Calculated properties

Task: estimate the ωB97X-D3(BJ) result for gaseous Sc(NH2)(OEt)2⁺ (doublet, cation of: amidodiethoxoscandium).
Answer: Hirshfeld charge on the Sc atom 0.94 e, Hirshfeld charge on the amido ligand 0.33 e, Hirshfeld charge on each ethoxo ligand -0.13 e, Hirshfeld spin population on the Sc atom 0.04, Hirshfeld spin population on the amido ligand 0.95 and Hirshfeld spin population on each ethoxo ligand 0

Task: estimate the ωB97X-D3(BJ) result for gaseous ScEt2(NH2)⁻ (doublet, rearranged, anion of: amidodiethylscandium).
Answer: Hirshfeld charge on the Sc atom 0.11 e and Hirshfeld spin population on the Sc atom 0.90